DFT results

WSi2 [I4/mmm, no. 139], self-supporting film (orientation (110), thickness 0.68 nm), thickness 3 ML, temperature 300 K, current direction [1-10]
functional: r²SCAN
remark: not checked against measurements
conductance per unit width in the ballistic limit: 7.00 G₀/nm
G_ballistic/A: 0.795 ×10¹⁵ S/m²
conductance per unit cross section relative to bulk in the ballistic limit: 6.07
ratio of electrical conductivity to that of the bulk for a common constant relaxation time: 3.62

CoSi2 [Fm-3m, no. 225], self-supporting film (orientation (111), thickness 4.91 nm), [10-1] transport at 300 K, 48 atomic layers, two Si-terminated surfaces with an as-cut outer Si–Co interlayer distance of 0.77 Å
functional: r²SCAN
remark: not checked against measurements
ballistic conductance per unit width for a Fermi level shift of -0.2 eV: 52.0 G₀/nm
ballistic conductance per unit width for a Fermi level shift of -0.1 eV: 49.5 G₀/nm
ballistic conductance per unit width for a Fermi level shift of +0.1 eV: 44.9 G₀/nm
ballistic conductance per unit width for a Fermi level shift of +0.2 eV: 41.9 G₀/nm

Ta [Im-3m, no. 229], self-supporting film (orientation (110), thickness 3.04 nm), thickness 13 ML, temperature 300 K, current direction [001]
functional: RPBE on rescaled r2SCAN geometries
remark: not checked against measurements; a lower magnetic state may have been missed
conductance per unit width in the ballistic limit: 63.5 G₀/nm
G_ballistic/A: 1.60 ×10¹⁵ S/m²
conductance per unit cross section relative to bulk in the ballistic limit: 0.921
ratio of electrical conductivity to that of the bulk for a common constant relaxation time: 0.850

AlCo [Pm-3m, no. 221], self-supporting film (orientation (110), thickness 0.8 nm), slab of 4 atomic layers, ordered N adlayer (8.9 atoms/nm²) on the top surface, 300 K, transport along [001]
functional: GGA-PBEsol
remark: not checked against measurements; the adsorbed layer is unstable against desorbing as molecules
conductance per unit width in the ballistic limit: 5.68 G₀/nm
G_ballistic/A: 0.551 ×10¹⁵ S/m²
conductance per unit cross section relative to bulk in the ballistic limit: 1.13
ratio of electrical conductivity to that of the bulk for a common constant relaxation time: 0.546
ballistic conductance normalized to the clean-film value in the same crystallographic direction: 0.597